Simulation summary

Compound, Space group, Theory, Result
CuZn3Al12, P4/mmm, r²SCAN, bare Drude plasma energy 10.72 eV; smallest eigenvalue of the unscreened plasma frequency tensor 10.39 eV; lowest plasmon energy 15.79 eV; LSPR quality factor −ε′/ε″ (λ = 633 nm) 0.81; solar absorptance of an opaque sample 12 %; light transmittance τv of a 10 nm layer 8 %
TlAgTe2, P4/nmm, r2SCAN+rVV10, Fermi-level density of states g(EF) in the presence of SOC 0.42 per eV per atom
Ba6PtP2, C2/m, r2SCAN+rVV10, G-modulus 5.8 GPa; Young's modulus of elasticity 15.3 GPa; negative ratio of transverse to axial strain 0.33; calculated density 4.14 g/cm³; bulk modulus B 14.1 GPa; universal anisotropy index (5G_V/GR + KV/KR − 6) 3.7
ZrF4, P21/c, r²SCAN, electron effective mass along the b axis 2.2 mₑ; electron effective mass me* at 2° from a 2.5 mₑ; electron effective mass at 2° from the normal to the ab plane 5.6 mₑ
Nb₃V₈Sb, P3m1, r²SCAN, R(450 nm) 59 %; R(550 nm) 60 %; R(633 nm) 62 %; R(650 nm) 62 %
ordered Ba₀.₅Sr₀.₅AgP, P-3m1, r2SCAN+rVV10, single-crystal elastic constant C11 138 GPa; single-crystal elastic constant C12 42.9 GPa; single-crystal elastic constant C13 32.2 GPa; single-crystal elastic constant C33 83.7 GPa; single-crystal elastic constant C44 35.8 GPa; single-crystal elastic constant C14 4.6 GPa
Tm₂Al₃Si₂, C2/m, r²SCAN, absorption cross section per unit volume of a small sphere in water from 400 to 700 nm 10 μm²/μm³; absorption cross section per unit volume of a small sphere in water from 700 to 1350 nm 4.1 μm²/μm³
C₁₄H₁₉NO₄, P-1, HSE, computed smallest direct gap 4.66 eV; computed Eg (with SOC) 4.62 eV
LaRhZn, P-62m, r²SCAN, ρλ product along the least favorable axis 21.7 ×10⁻¹⁶ Ω m²
La₂CuN, Cmcm, r²SCAN, magnitude of CQ(N) 0.997 MHz; highest nuclear quadrupole resonance frequency of nitrogen 0.770 MHz
SrP₆N₁₂H₄, Fmm2, r²SCAN, volume per atom 10.7 A^3/atom
La₈Cu₃O₁₆, P1, r²SCAN, magnetic moment 0.00 Bohr magnetons per atom